Compound; Space group; System; Theory; Remark; Minimum principal component of the elastic dipole tensor for q = 0 (positive = expansive) [eV]; Intermediate eigenvalue of the elastic dipole tensor in charge state 0 (positive for lattice expansion) [eV]; Largest principal value of the elastic dipole tensor in charge state 0 (positive for lattice expansion) [eV]
wurtzite GaN; P63mc; interstitial N, in its lowest form at each charge; HSE06; not checked against measurements; 10.4; 12.0; 22.5